Simulation summary

a shorted capacitor of wurtzite AlN (0001) between O-ended RuO2(100) electrodes, 8 cation planes thick, rutile RuO2 strained to fit the film, single domain, at the interface that the polarization points toward by r²SCAN+rVV10 (remark: not checked against measurements; an electrode reconstructed; an interface reacted) => areal density of contacts from the film's Al to the electrode's O 12.0 per nm², shortest length of contacts from the film's Al to the electrode's O 1.74 Å, mean length of contacts from the film's Al to the electrode's O 1.85 Å, areal density of contacts from the film's N to the electrode's Ru 2.4 per nm², shortest length of contacts from the film's N to the electrode's Ru 2.03 Å, mean length of contacts from the film's N to the electrode's Ru 2.04 Å